Task: estimate the r²SCAN+rVV10 result for the (011) surface of α-SnSe (space group Pnma) (ending in Se over Sn).
Answer: outer atoms move out from slab middle (Se) -0.21 Å

Q: What does r²SCAN+U give for a (001)-oriented LiMo3O16P3 surface (space group P-1) (O termination above O)?
A: The outer atoms move out from slab middle (O) is 0.11 Å.